1. Rb3Ce2BiSe6 (C2/m): r²SCAN+rVV10 average Bader volume of Rb 28.8 Å^3, average Bader volume of Ce 21.6 Å^3, average Bader volume of Bi 24.4 Å^3, average Bader volume of Se 39.3 Å^3
2. SrLaN₄ (C2, #5): r2SCAN worst-axis resistivity scaling figure of merit ρ0 × λ 31.9 ×10⁻¹⁶ Ω m²
3. Zr₂CuGa₃ (P6₃/mmc, #194): r2SCAN per-atom electron population of the occupied Ga(4p) states 2.4, occupied Ga 4p band centre relative to EF -3.64 eV
4. CoP₄O₁₂ (P1̄, #2): r²SCAN+U average Bader volume of Co 7.4 Å^3, average Bader volume of P 2.9 Å^3, average Bader volume of O 15.7 Å^3